Crystal, Symmetry, Functional, Result
RbPF6, C2/c, PBE, calculated minimum vertical gap between the valence and conduction bands 7.17 eV
VLiCs2O4, Cmc21, PBE, calculated minimum vertical gap between the valence and conduction bands 4.00 eV
ordered Cs0.25Rb0.5K0.25S, Pmm2, r2SCAN+rVV10, calculated minimum vertical gap between the valence and conduction bands 2.09 eV
CuCs2H3, P63/mmc, HSEsol, calculated minimum vertical gap between the valence and conduction bands 3.15 eV; ρ_calc 3.82 g cm⁻³; ΔE vs. competing phases 41 meV per atom